Calculated properties

At the HSE06 level, monoclinic CdMg₃O₂S₂ (C2) (cell parameters taken from Mg₃ZnO₂S₂) shows a theoretical band gap of 3.17 eV. At the HSE06 level, tetragonal Al₂GaP₃ (I4̄m2) shows a theoretical band gap of 2.29 eV. At the HSE06 level, cubic InLi₂Rh (F4̄3m) shows a theoretical band gap of 0.00 eV. According to HISS, cubic CuMgTiZn (F4̄3m) has a theoretical band gap of 0.00 eV.